Crystal, Symmetry, System, Functional, Remark, Result
monoclinic hafnia, No. 14, "Ag incorporated on the Hf sublattice (Ag_Hf), charge 0, spin 1/2, about C1 symmetry, nucleus: O with 3 Hf at 2.07 to 2.15 Å, 2.68 Å from the atom with the most spin", r2SCAN on HSE06 geometries, -, quadrupole coupling eQVzz/h of ¹⁷O 1.01 MHz; net spin on the atom (in its Voronoi cell) 0.029 electrons
alpha-aluminum oxide, -, "Cl–Zr complex (Cl_O–Zr_Al), charge 0, spin 1, about C1 symmetry, nucleus: O with 3 Al at 1.78 to 1.92 Å and 1 Zr at 2.11 Å, 2.11 Å from the atom with the most spin", PBEsol on HSE06 geometries, "the ground state is unsure; the sign means little, as η is near 1", quadrupole coupling eQVzz/h of ¹⁷O 2.03 MHz